Computed values

Calculations on the MoIrAl(100) surface [#74] (13.7-Å-thick slab) with optB86b-vdW yield a density of states within about 0.2 eV of the Fermi level of 0.651 states/eV per atom.
With optB88-vdW, we obtain for the Ba3Pd4Zn4(001) surface [#217] (7.9-Å-thick slab) a density of states within about 0.2 eV of the Fermi level of 0.479 states/eV per atom.
With HSE, we obtain for the Sr2Pt2In(100) surface [#15] (5.0-Å-thick slab) (remark: doubtful) a density of states within about 0.2 eV of the Fermi level of 0.502 states/eV per atom.
Calculations on the (100) surface of BaMg2AgGa [I4mm] (9.3 Å film) with HSE yield a density of states within about 0.2 eV of the Fermi level of 0.610 states/eV per atom.
With HSE, we obtain for Sr2CuSi [R3m] a density of states within about 0.2 eV of the Fermi level of 0.536 states/eV per atom and a mean Fermi velocity of 4.344 10⁵ m/s.
Calculations on the Hf3NbC2Si2(11-20) surface [#156] (8.0-Å-thick slab) with r²SCAN yield a density of states within about 0.2 eV of the Fermi level of 0.380 states/eV per atom.
Calculations on the VPd7(100) surface [#139] (7.7-Å-thick slab) with r2SCAN+rVV10 yield a density of states within about 0.2 eV of the Fermi level of 0.793 states/eV per atom.
Calculations on the (110) surface of WFePt2 [P4/mmm] (5.8 Å film) with r2SCAN+rVV10 yield a density of states within about 0.2 eV of the Fermi level of 0.750 states/eV per atom, a spin polarisation near the Fermi level of -33.25 % and a largest spin moment on one atom of 3.415 μB.
Calculations on Sr3BiS4 [#139] with MS0 yield a density of states within about 0.2 eV of the Fermi level of 0.121 states/eV per atom.
Calculations on Co2PtNi2 [#12] with r²SCAN yield a density of states within about 0.2 eV of the Fermi level of 0.946 states/eV per atom, a spin polarisation near the Fermi level of -71.02 % and a largest spin moment on one atom of 1.976 μB.
Calculations on the (100) surface of Ba3Pd2Ga2 [Immm] (8.7 Å film) with r²SCAN yield a density of states within about 0.2 eV of the Fermi level of 0.738 states/eV per atom.
Calculations on the (110) surface of HfTe4 [P4/mcc] (13.8 Å film) with GGA-PBEsol yield a density of states within about 0.2 eV of the Fermi level of 0.278 states/eV per atom.
Calculations on the CsFe2Se3(110) surface [#63] (7.4-Å-thick slab) with GGA-PBEsol yield a density of states within about 0.2 eV of the Fermi level of 0.639 states/eV per atom, a spin polarisation near the Fermi level of -38.83 % and a largest spin moment on one atom of 0.451 μB.
With HSE, we obtain for the HfPdCu(110) surface [#123] (7.1-Å-thick slab) a density of states within about 0.2 eV of the Fermi level of 0.510 states/eV per atom.
With r2SCAN+rVV10, we obtain for the Ni2As(111) surface [#225] (12.5-Å-thick slab) a density of states within about 0.2 eV of the Fermi level of 0.889 states/eV per atom.
Calculations on palladium [#225] with LDA yield a density of states within about 0.2 eV of the Fermi level of 2.269 states/eV per atom and a mean Fermi velocity of 2.900 10⁵ m/s.
With r²SCAN, we obtain for the MgPtPd4(100) surface [#65] (7.8-Å-thick slab) a density of states within about 0.2 eV of the Fermi level of 1.082 states/eV per atom.
Calculations on the MgZrPdZn(110) surface [#216] (13.7-Å-thick slab) with HISS yield a density of states within about 0.2 eV of the Fermi level of 0.431 states/eV per atom.
Calculations on SrCaAg [#107] with WC yield a density of states within about 0.2 eV of the Fermi level of 0.890 states/eV per atom and a mean Fermi velocity of 4.100 10⁵ m/s.
With LDA, we obtain for the LaRuGe(100) surface [#129] (17.2-Å-thick slab) a density of states within about 0.2 eV of the Fermi level of 0.825 states/eV per atom.
With LDA, we obtain for Zr4RuAlC2 [#187] a density of states within about 0.2 eV of the Fermi level of 0.627 states/eV per atom.
With BEEF-vdW, we obtain for the RuPdGa2(110) surface [#225] (10.7-Å-thick slab) (remark: doubtful) a density of states within about 0.2 eV of the Fermi level of 0.428 states/eV per atom.
Calculations on the Ta3Mo4(10-11) surface [#166] (11.4-Å-thick slab) with N12 yield a density of states within about 0.2 eV of the Fermi level of 0.780 states/eV per atom.
With r2SCAN+rVV10, we obtain for the (110) surface of Sc4AsSe4 [I4/m] (18.0 Å film) a density of states within about 0.2 eV of the Fermi level of 0.355 states/eV per atom.